DFT results

r2SCAN+rVV10 predicts that the band of the umbrella of CH3 bonded to C (mixed with the wag of CH2 bonded to C and N; one mode per cell) at the reacting site after the step Si-H* + Hf(NEtMe)4 → Si-NEtMe* + HfH(NEtMe)3 on hydrogen-terminated silicon (100)-(2×1) with one hydrogen atom at each end of every dimer (1.2 nm² cell) (remark: the product may have lower forms) has a share of the named motion in the band of 54 %.